formula & symmetry & system & theory & volume per atom [Å³ per atom] \\
\hline
ordered Sn$_{0.5}$Si$_{0.5}$O$_2$ & I-4 & - & PBE+D3(BJ) & 17.3 \\
ordered ZrS$_{0.5}$Se$_{1.5}$ & P3m1 & - & PBE+D3(BJ) & 23.7 \\
AgScBi$_2$O$_7$ & I-4m2 & pressurized to 2.5 GPa & SevenNet-l3i5 (machine-learned potential) & 15.0 \\
IrPt$_3$Si$_4$ & Pm & ε_[001] = -2%, uniaxial & PET-OMat-S (machine-learned potential) & 15.0 \\